DFT results

Calculations on a neutral Al antisite on the Ag site (AlAg) (site 2 of 2) in Ag3ZnAl6 [P-3m1] (40-atom cell) with r²SCAN+rVV10 yield a density of states within about 0.4 eV of the Fermi level of 0.308 states/eV per atom.
With DFT-r2SCAN, we obtain for Ca incorporated on the Mg sublattice (CaMg) (site 3 of 3) in Mg5Y3 [Cmmm] (1 in 20) a density of states within about 0.4 eV of the Fermi level of 0.786 states/eV per atom.
With DFT-PBEsol, we obtain for Ag incorporated on the Pt sublattice (AgPt) in Mg4IrPtAl2 [P-6m2] (1 in 4) a density of states within about 0.4 eV of the Fermi level of 0.397 states/eV per atom.
With rev-vdW-DF2, we obtain for Ni6AuAg3InSn [P3m1] a density of states within about 0.4 eV of the Fermi level of 1.027 states/eV per atom.
Calculations on Ti3InN [Cmmm] with r²SCAN+SOC yield a density of states within about 0.4 eV of the Fermi level of 0.633 states/eV per atom.
Calculations on Y incorporated on the Zr sublattice (YZr) (6-fold site) in hexagonal zirconium(II) oxide (1 in 18) with DFT-PBEsol yield a density of states within about 0.4 eV of the Fermi level of 0.112 states/eV per atom.
Calculations on MnAu5Al [P4/mmm] with BEEF-vdW yield a density of states within about 0.4 eV of the Fermi level of 0.379 states/eV per atom and a largest spin moment on one atom of 4.170 μB.
Calculations on Re incorporated on the Ta sublattice (ReTa) in C40 tantalum disilicide (1 in 18) with SG4 yield a density of states within about 0.4 eV of the Fermi level of 0.293 states/eV per atom.
Calculations on Cd incorporated on the Al sublattice (CdAl) (12-fold site) in YRhAl5 [P4/mmm] (10% Cd) with r²SCAN+SOC yield a density of states within about 0.4 eV of the Fermi level of 0.264 states/eV per atom.
With r²SCAN+rVV10, we obtain for neutral C in an interstitial position (C_i) in Zr4NiS8 [C2/m] (26-atom cell) a density of states within about 0.4 eV of the Fermi level of 0.356 states/eV per atom.
With HSEsol, we obtain for La2Au3AgSi4 [P-4m2] a density of states within about 0.4 eV of the Fermi level of 0.252 states/eV per atom.
Calculations on Mn5FeCo4 [P4/mmm] with DFT-r2SCAN (remark: doubtful) yield a density of states within about 0.4 eV of the Fermi level of 0.714 states/eV per atom, a spin polarisation near the Fermi level of 69.36 % and a largest spin moment on one atom of 3.255 μB.
With GFN1-xTB (tight binding), we obtain for CaTi2O4 [Cmcm] a density of states within about 0.4 eV of the Fermi level of 0.845 states/eV per atom, a shear modulus (Hill average) of 123.9 GPa, a Young's modulus (Hill average) of 255.7 GPa, a Poisson's ratio (Hill average) of 0.032, a longitudinal speed of sound in a polycrystal of 6.355 km/s and a transverse speed of sound in a polycrystal of 4.419 km/s.
With DFT-HSE06, we obtain for ScPtGa [P-6m2] a density of states within about 0.4 eV of the Fermi level of 0.424 states/eV per atom.
Calculations on Si incorporated on the C sublattice (SiC) (site 2 of 3) in Ta4TiC5 [R-3m] (1 in 20) with HSE12s yield a density of states within about 0.4 eV of the Fermi level of 0.254 states/eV per atom.
With r²SCAN+SOC, we obtain for neutral Li in an interstitial position (Li_i) in BaZrP2 [R-3m] (28-atom cell) (remark: doubtful: the average over energy may be far from the value at the Fermi level itself, and can even change the other way) a density of states within about 0.4 eV of the Fermi level of 0.165 states/eV per atom.